{"formula": "SrAl2HfO6", "sg": "Imm2", "xc": "DFT (PBEsol)", "mass density [g/cm^3]": 6.726, "mean nearest-neighbour (NN) spacing [Å]": 1.954, "lattice parameter a [Å]": 5.311, "length of lattice vector b [Å]": 7.422, "length of lattice vector c [Å]": 5.212, "average Sr-site bond length (12 nearest neighbors) [Å]": 2.667}
{"formula": "Ga4Sb3As", "sg": "P-43m", "case": "under uniaxial strain of -1% in the [001] direction", "xc": "DFT (PBEsol)", "mass density [g/cm^3]": 5.520, "mean nearest-neighbour (NN) spacing [Å]": 2.556, "shortest Sb–neighbor distance in the first coordination shell [Å]": 2.630, "maximum first-shell bond length around antimony [Å]": 2.631, "mean strain normal to the load axis [%]": 0.327}
{"formula": "β-Si3N4", "sg": "P63/m", "xc": "DFT (PBEsol)", "mass density [g/cm^3]": 3.179, "mean nearest-neighbour (NN) spacing [Å]": 1.736, "lattice parameter a [Å]": 7.625, "length of lattice vector c [Å]": 2.910, "average Si-site bond length (4 nearest neighbors) [Å]": 1.738, "experimental value": "density = 3.1 g/cm³ (β, ceramic, hot-pressed), a = 7.608, c = 2.911 Å (β)"}
{"formula": "ZB InAs", "case": "(110) biaxial strain, ε = +3%", "xc": "DFT (PBE)", "mass density [g/cm^3]": 5.141, "mean nearest-neighbour (NN) spacing [Å]": 2.694, "shortest In–neighbor distance in the first coordination shell [Å]": 2.694, "maximum first-shell bond length around indium [Å]": 2.730, "relative change in the (110) interplanar spacing [%]": -1.784, "experimental value": "unstrained InAs (cubic, F-43m): density = 5.667 g/cm³ (300 K)"}
{"formula": "SrHfSb2S2", "sg": "P4mm", "xc": "DFT (PBE)", "mass density [g/cm^3]": 6.436, "mean nearest-neighbour (NN) spacing [Å]": 2.759, "lattice parameter a [Å]": 4.085, "length of lattice vector c [Å]": 8.872, "average first-shell bond length around the S site [Å]": 3.262}
{"formula": "Au2PbSnO4", "sg": "P-3m1", "xc": "DFT (PBE)", "mass density [g/cm^3]": 9.200}
{"formula": "BiSbSe4", "sg": "Cmmm", "xc": "DFT (PBEsol)", "mass density [g/cm^3]": 6.015, "mean nearest-neighbour (NN) spacing [Å]": 2.736, "lattice parameter a [Å]": 9.076, "length of lattice vector b [Å]": 9.136, "length of lattice vector c [Å]": 4.306, "average Sb-site bond length (6 nearest neighbors) [Å]": 2.728}
{"formula": "Pd5NiTe6", "sg": "P-3m1", "xc": "DFT (PBE)", "mass density [g/cm^3]": 8.773, "mean nearest-neighbour (NN) spacing [Å]": 2.769, "lattice parameter a [Å]": 4.176, "length of lattice vector c [Å]": 17.00, "average Pd-site bond length (8 nearest neighbors) [Å]": 2.824}
{"formula": "CuHfTiBi3", "sg": "Pmm2", "xc": "DFT (PBEsol)", "mass density [g/cm^3]": 11.60, "mean nearest-neighbour (NN) spacing [Å]": 2.884, "lattice parameter a [Å]": 3.871, "length of lattice vector b [Å]": 3.990, "length of lattice vector c [Å]": 8.500, "average first-shell bond length around the Bi site [Å]": 2.912}
{"formula": "TaWSe3Te", "sg": "P3m1", "xc": "rev-vdW-DF2", "mass density [g/cm^3]": 8.961, "mean nearest-neighbour (NN) spacing [Å]": 2.610, "lattice parameter a [Å]": 3.427, "length of lattice vector c [Å]": 13.29, "average W-site bond length (6 nearest neighbors) [Å]": 2.572}
{"formula": "PbC11", "sg": "P-6m2", "xc": "rev-vdW-DF2", "mass density [g/cm^3]": 4.045, "mean nearest-neighbour (NN) spacing [Å]": 1.639, "lattice parameter a [Å]": 2.838, "length of lattice vector c [Å]": 19.97, "average Pb-site bond length (3 nearest neighbors) [Å]": 1.639}
{"formula": "Sr4ICl7", "sg": "Pm", "xc": "DFT (LDA)", "mass density [g/cm^3]": 4.047, "mean nearest-neighbour (NN) spacing [Å]": 2.923, "lattice parameter a [Å]": 7.630, "length of lattice vector b [Å]": 4.369, "length of lattice vector c [Å]": 8.931, "conventional unit-cell parameter β [°]": 90.98}
{"formula": "HfTa2ZrSi4", "sg": "Pmm2", "xc": "DFT (LDA)", "mass density [g/cm^3]": 9.457, "mean nearest-neighbour (NN) spacing [Å]": 2.700, "lattice parameter a [Å]": 2.997, "length of lattice vector b [Å]": 8.478, "length of lattice vector c [Å]": 5.141, "average Zr-site bond length (12 nearest neighbors) [Å]": 2.888}
{"formula": "FePt", "sg": "R-3m", "case": "AFM, alternating (11-20) planes", "xc": "DFT (PBEsol)", "mass density [g/cm^3]": 15.48, "mean nearest-neighbour (NN) spacing [Å]": 2.616, "experimental value": "FePt (P4/mmm): density = 15.5 g/cm³ (equiatomic permanent-magnet alloy)"}
{"formula": "trigonal Se", "sg": "P3121", "xc": "DFT (PBE)", "mass density [g/cm^3]": 4.424, "mean nearest-neighbour (NN) spacing [Å]": 2.404, "length of lattice vector c [Å]": 5.048, "average Se-site bond length (2 nearest neighbors) [Å]": 2.404, "experimental value": "density = 4.8 g/cm³ (grey, 298 K), a = 4.36, c = 4.96 Å (γ)"}
{"formula": "Mg2CuGeO4", "sg": "Cm", "xc": "rev-vdW-DF2", "mass density [g/cm^3]": 4.964, "mean nearest-neighbour (NN) spacing [Å]": 2.022, "lattice parameter a [Å]": 4.268, "length of lattice vector b [Å]": 4.185, "length of lattice vector c [Å]": 9.540, "conventional unit-cell parameter β [°]": 102.4}
{"formula": "In3GaN4", "sg": "P-43m", "case": "(001) biaxial strain, ε = -0.75%", "xc": "DFT (PBEsol)", "mass density [g/cm^3]": 6.823, "mean nearest-neighbour (NN) spacing [Å]": 2.038, "shortest N–neighbor distance in the first coordination shell [Å]": 1.971, "maximum first-shell bond length around nitrogen [Å]": 2.150, "relative change in the (001) interplanar spacing [%]": 0.959}
{"formula": "MgAl2", "sg": "Fd-3m", "case": "(001) biaxial strain, ε = +1.5%", "xc": "DFT (PBEsol)", "mass density [g/cm^3]": 2.305, "mean nearest-neighbour (NN) spacing [Å]": 2.845, "shortest Mg–neighbor distance in the first coordination shell [Å]": 3.136, "maximum first-shell bond length around magnesium [Å]": 3.322, "relative change in the (001) interplanar spacing [%]": -1.396}
{"formula": "Tl3NbSe4", "sg": "I-43m", "case": "(110) biaxial strain, ε = -2%", "xc": "DFT (PBE)", "mass density [g/cm^3]": 6.644, "mean nearest-neighbour (NN) spacing [Å]": 2.732, "shortest Nb–neighbor distance in the first coordination shell [Å]": 2.413, "maximum first-shell bond length around niobium [Å]": 2.422, "relative change in the (110) interplanar spacing [%]": 2.255}
{"formula": "InB2N3", "sg": "P3m1", "xc": "rev-vdW-DF2", "mass density [g/cm^3]": 4.591, "mean nearest-neighbour (NN) spacing [Å]": 1.776, "lattice parameter a [Å]": 2.649, "length of lattice vector c [Å]": 21.24, "average first-shell bond length around the In site [Å]": 2.282}
{"formula": "Sr2HfGeO6", "sg": "Fm-3m", "xc": "DFT (r2SCAN)", "mass density [g/cm^3]": 7.057, "mean nearest-neighbour (NN) spacing [Å]": 2.091, "lattice parameter a [Å]": 7.893, "average Ge-site bond length (6 nearest neighbors) [Å]": 1.897}
{"formula": "Sr2AuGaO4", "sg": "P4/mmm", "xc": "DFT (PBE)", "mass density [g/cm^3]": 6.893, "mean nearest-neighbour (NN) spacing [Å]": 2.258, "lattice parameter a [Å]": 4.217, "length of lattice vector c [Å]": 6.853, "average Sr-site bond length (8 nearest neighbors) [Å]": 2.717}
{"formula": "frankdicksonite (BaF2)", "xc": "DFT (PBE)", "mass density [g/cm^3]": 4.720, "mean nearest-neighbour (NN) spacing [Å]": 2.716, "lattice parameter a [Å]": 6.272, "average F-site bond length (4 nearest neighbors) [Å]": 2.716, "experimental value": "density = 4.886 g/cm³ (fluorite, 298 K, X-ray density), a = 6.2 Å (cF12)"}
{"formula": "ScGe2SbS5", "sg": "P3m1", "xc": "rev-vdW-DF2", "mass density [g/cm^3]": 4.079, "mean nearest-neighbour (NN) spacing [Å]": 2.629, "lattice parameter a [Å]": 3.808, "length of lattice vector c [Å]": 15.30, "average first-shell bond length around the S site [Å]": 2.705}